Calculated properties

We ran r²SCAN on Ag5TeO6 in C2/m and found that its permittivity at 633 nm (ε1) is 4.1 and its permittivity at 633 nm (ε2) is 2.2.

When t-aluminum trifluoride is calculated with HSE, the calculated least direct gap is 10.03 eV and the calculated band gap with spin-orbit coupling is 10.03 eV. Measurements on AlF3 (R-3c) find a band gap of 11.0 eV (approximate value).

When Zn2Sc2O5 in R3m is calculated with r²SCAN, the electron density of states mass is 2.5 m_e, the effective density of conduction states at 300 K is 1e+20 per cm³, the distance to the next conduction band is 1.20 eV, the hole mass is 2.1 m_e, the hole density of states mass is 4.3 m_e and the effective density of valence states at 300 K is 2.2e+20 per cm³.

We ran r2SCAN+rVV10 on InNbOCl4 in C2 and found that its volume is 23.6 Å³/atom.